Computed values

DFT-r2SCAN gives C5 Ti3 W2 in R-3m an E_form of -0.59 eV per atom. r2SCAN+D3(BJ) gives C12H4I4Te2S4 in P-1 an E_form of 0.23 eV per atom. MACE-MPA-0 (machine-learned potential) predicts that VWFe in P4/nmm has an E_form of -0.06 eV per atom. DFT-r2SCAN gives Na1 Tb1 Te2 in R-3m (remark: doubtful: the cells may be in different spin or electronic states, so their differences needn't come from the stated change) an E_form of -1.53 eV per atom.